Q: What does r2SCAN+U give for monoclinic Cr2AlSrO8 (space group Cm, no. 8)?
A: The magnetic moment is 0.08 Bohr magnetons per atom.

Q: What does r2SCAN+U+rVV10 give for monoclinic Fe2Na3Cl8 (space group C2/m, no. 12)?
A: The magnetic moment is 0.69 Bohr magnetons per atom.

Task: estimate the r2SCAN+rVV10 result for rhombohedral PaH2I2 (space group R-3m, no. 166).
Answer: magnetic moment 0.20 Bohr magnetons per atom

Q: What does r2SCAN+U give for orthorhombic Ti3MnCaSr3O12 (space group Pma2, no. 28)?
A: The magnetic moment is 0.00 Bohr magnetons per atom.

Task: estimate the r2SCAN+rVV10 result for orthorhombic MnLaSb3 (space group Pbcm, no. 57).
Answer: magnetic moment 0.65 Bohr magnetons per atom

Q: What does r²SCAN give for cubic SnCuCoHf (space group F-43m, no. 216)?
A: The magnetic moment is 0.00 Bohr magnetons per atom.

Task: estimate the r2SCAN+rVV10 result for C10H10FeN4O10 (space group P-1).
Answer: magnetic moment 0.11 Bohr magnetons per atom

Task: estimate the r2SCAN+U result for monoclinic CoCu4Br6F (space group Cm, no. 8).
Answer: magnetic moment 0.17 Bohr magnetons per atom